DFT-HSE06 run on CaMg₂S₃ (Immm) finished: lattice constant a = 3.774 Å, lattice constant b = 5.438 Å, lattice constant c = 11.36 Å, density = 2.633 g/cm³, mean distance to the nearest neighbour = 2.611 Å